Simulation summary

With DFT (r2SCAN), we obtain for cleavage through a sheet of Ge on Al sites in the (10-10) plane of AlN (P63mc) (wurtzite structure, 1.62 Ge per nm² or 1 per 4 primitive cells of the plane, neutral cell, cut between atomic planes 1.79 Å apart, with Al and N outermost on both sides) (remark: not checked against measurements; may depend on the slab's thickness) a segregation energy per Ge atom from the bulk to the relaxed fracture surface (negative for an embrittler) of -2.93 eV, a relative change in relaxed work of separation with respect to the pure crystal of -15.7 % and an energy per unit cross-sectional area to cleave into two relaxed surfaces of 4.08 J/m².